LDA + Kubo-Greenwood on PBEsol geometries gives antisite disorder in RuAl (space group Pm-3m) (long-range order parameter 0.91, where 1 is ordered and 0 random, begun with parallel moments, atoms at rest, averaged over directions) (remark: not checked against measurements) a residual resistivity ρ_↑ of the spin channel parallel to the initial magnetic moments of 91 micro-ohm cm and a single-spin-channel residual resistivity ρ_0 (spin antiparallel to the initial magnetisation) of 90 micro-ohm cm.